formula & space group & case & method & E$_{vac}$ − E$_{CBM}$ [eV] \\
\hline
Li$_{2}$CdSiS$_{4}$ & I-4 & (100)-oriented surface, 5.6-Å-thick slab & HISS & 2.55 \\
RuSeTe & P2$_{1}$/c & (100)-oriented surface, 12.3-Å-thick slab & HISS+SOC & 3.56 \\
Cs$_{4}$HgP$_{2}$ & R-3m & (11-20)-oriented surface, 15.3-Å-thick slab & r2SCAN & 1.52 \\
SrHOCl & P6$_{3}$mc & (11-20)-oriented surface, 8.2-Å-thick slab & PBEsol & 1.62 \\